With r2SCAN meta-GGA, we obtain for La2PtCuGe4 (Amm2) (remark: metallic, and in good metals electrons carry most of the heat) a bulk modulus divided by modulus of rigidity of 1.98, a compressional wave velocity of 4.41 km s⁻¹, a shear wave velocity of 2.42 km s⁻¹, an average sound velocity of 2.70 km s⁻¹, a Debye temp. of 293 K and a minimum lattice thermal conductivity of 0.68 W/(m·K).
Calculations on VRu2Zn (P4/mmm) with r2SCAN meta-GGA yield a bulk elastic modulus of 239 GPa.
With HSE06 hybrid DFT, we obtain for KN2O6Rb (No. 15) a calculated minimum vertical gap between the valence and conduction bands of 5.15 eV and a calculated energy gap including spin-orbit interaction of 5.15 eV.
Calculations on IrLa4RhTe2 (No. 10) with r²SCAN+rVV10 yield a ħω_p of 3.52 eV, a root-mean-square Fermi velocity of 4.71 ×10⁵ m/s, a resistivity–mean free path product (ρλ) of 19.4 ×10⁻¹⁶ Ω m², a ħω_p,min of 3.35 eV, a largest principal plasma frequency of 3.74 eV and a resistivity × MFP along the best axis of 16.5 ×10⁻¹⁶ Ω m².
Calculations on AsCaRh (No. 109) with r2SCAN meta-GGA yield an electron occupation of the 4d subshell per rhodium atom of 8.6, a centroid of the occupied Rh 4d PDOS (E_F = 0) of -2.45 eV, an electron occupation of the 4s subshell per arsenic atom of 1.7, a centroid of the occupied As 4s PDOS (E_F = 0) of -11.54 eV, an electron occupation of the 4p subshell per arsenic atom of 4.0 and a centroid of the occupied As 4p PDOS (E_F = 0) of -3.60 eV.
With r2SCAN meta-GGA, we obtain for Au2Ba8Pd3 (No. 65) a real part ε_1 of the complex permittivity for 633 nm light of -1.8 and an imaginary permittivity ε″ at 633 nm of 7.2.
With r2SCAN meta-GGA, we obtain for ErVO4 (I41/a) a CBM effective mass of 2.90 m_e.
With r²SCAN+rVV10, we obtain for C14H8Mn2MoN12 (No. 2) a shear modulus of 11.1 GPa, an elastic modulus of 28.2 GPa, a Poisson's ratio of 0.27, a calculated density of 1.91 g/cm³, a bulk modulus (K) of 19.6 GPa and a universal anisotropy factor A_U of 1.7.
Calculations on C4Hf8N3O (No. 166) with r2SCAN meta-GGA yield a density of states at the Fermi energy of 0.18 per eV per atom.
With r2SCAN meta-GGA, we obtain for AlAu4ScZn2 (No. 166) an imaginary part of the dielectric constant due to interband transitions at 3 eV of 11 and an imaginary part of the dielectric constant due to interband transitions at 5 eV of 5.0.
With r2SCAN meta-GGA, we obtain for Au4Sc3Zn (No. 123) a worst-axis ρ_0λ of 17.6 ×10⁻¹⁶ Ω m².
Calculations on Rb3Sc2Se6Ti (No. 12) with r²SCAN+rVV10 yield a centre of gravity of the occupied Se 4p states with respect to the top of the valence band of -2.95 eV.